| formula | space group | functional | ΔE_f [eV per atom] |
|---|---|---|---|
| Hf5In3 | P4/mmm | DFT-PBEsol | -0.2 |